DFT results

formula & space group & case & theory & result \\
\hline
cubic Hg2CaSr & Fm-3m & - & r²SCAN & minimum ħω_p over polarizations 5.70 eV; solar absorptivity of a planar surface 27 %; −Re(ε)/Im(ε) at a wavelength of 555 nm 1.60; reflectivity at 555 nm 74 %; visible light transmittance of a film 10 nm thick 50 %; difference in %R between polarizations (λ = 555 nm) 0 points \\
SrHf3S6 & C2/m & - & r²SCAN & minimum ħω_p over polarizations 1.03 eV; solar absorptivity of a planar surface 63 %; −Re(ε)/Im(ε) at a wavelength of 633 nm 0.00; reflectivity at 633 nm 9 %; visible light transmittance of a film 10 nm thick 92 %; difference in %R between polarizations (λ = 633 nm) 15 points \\
trigonal calcium subnitride & P-3m1 & wavelength: 633, thickness: 200 & GGA-PBEsol & minimum ħω_p over polarizations 0.99 eV; optical transmission window width above the lowest-energy plasmon 0.37 eV; reflectivity at 633 nm 20 %; −Re(ε)/Im(ε) at a wavelength of 633 nm 0.00; L* 55; CIE a* 1 \\
rhombohedral Y4SrSe5 & R-3m & - & r2SCAN+rVV10 & minimum ħω_p over polarizations 2.40 eV; solar absorptivity of a planar surface 37 %; −Re(ε)/Im(ε) at a wavelength of 633 nm 2.08; reflectivity at 633 nm 70 %; visible light transmittance of a film 200 nm thick 1 %; difference in %R between polarizations (λ = 633 nm) 2 points \\
tetragonal Ta2KO5 & I4_1/amd & - & r²SCAN & minimum ħω_p over polarizations 0.27 eV; solar absorptivity of a planar surface 55 %; −Re(ε)/Im(ε) at a wavelength of 633 nm 0.00; reflectivity at 633 nm 16 %; visible light transmittance of a film 10 nm thick 87 %; difference in %R between polarizations (λ = 633 nm) 40 points \\
tetragonal Al2Pt2Ba & I4/mmm & wavelength: 633, thickness: 10 & GGA-PBEsol & minimum ħω_p over polarizations 3.95 eV; ratio of the second-largest to the largest principal plasma energy 1; reflectivity at 633 nm 71 %; −Re(ε)/Im(ε) at a wavelength of 633 nm 1.05; L* 84; CIE a* -1 \\
rhombohedral NbCd2AgF6 & R-3 & - & r²SCAN & minimum ħω_p over polarizations 0.29 eV; solar absorptivity of a planar surface 37 %; −Re(ε)/Im(ε) at a wavelength of 633 nm 3.71; reflectivity at 633 nm 65 %; visible light transmittance of a film 10 nm thick 90 % \\
Mg4Cd2In2Te & I4/mmm & wavelength: 800, thickness: 10 & GGA-PBE & minimum ħω_p over polarizations 4.75 eV; reflectivity at 800 nm 86 %; −Re(ε)/Im(ε) at a wavelength of 800 nm 1.63; L* 94; CIE a* 0.00; b* component in CIE L*a*b* color space 3 \\